Zn7SrO8 (P3m1, trigonal), on the lattice of CaZn7O8 by vdW-DF-cx -> hole mass (harmonic mean over directions) 0.657 m_e
K2S5 (C2/m, monoclinic) by DFT-LDA -> hole mass (harmonic mean over directions) 0.480 m_e, shear modulus (Hill average) 16.44 GPa, Young's modulus (Hill average) 41.74 GPa, Poisson's ratio (Hill average) 0.269, longitudinal speed of sound in a polycrystal 4.550 km/s
AlGeTaO6 (P4_2nm, tetragonal), +3% uniaxial strain along [001], other dimensions held by GGA-PBEsol -> hole mass (harmonic mean over directions) 1.598 m_e, energy relative to the unstrained cell 12.70 meV/atom, uniaxial stress, positive in tension 13.64 GPa
NbOBr3 (Aem2, orthorhombic) by LDA+U (remark: doubtful) -> hole mass (harmonic mean over directions) 1.781 m_e
SnSiO4 (P312, trigonal) by SCAN+rVV10 -> hole mass (harmonic mean over directions) 1.575 m_e
CH4N2Se (Pmc21), on the lattice of CH4N2S by r2SCAN+D3(BJ)-ATM+SOC (remark: doubtful: a control may not isolate what it is meant to, or may not be quite as described) -> hole mass (harmonic mean over directions) 0.946 m_e
ZnMgCd6S6Se2 (Fmm2, orthorhombic), +2.4% biaxial strain in the (010) plane by AK13 -> hole mass (harmonic mean over directions) 0.694 m_e
Zn2CaS3 (C2/m, monoclinic) by r²SCAN -> hole mass (harmonic mean over directions) 0.549 m_e